Simulation summary

rev-vdW-DF2 gives the reaction CNC(CH3)NC* → CNC(CH2)NC* + H* on Ru(0001) (remark: not checked against measurements) a reaction energy (each species adsorbed separately) of 0.04 eV.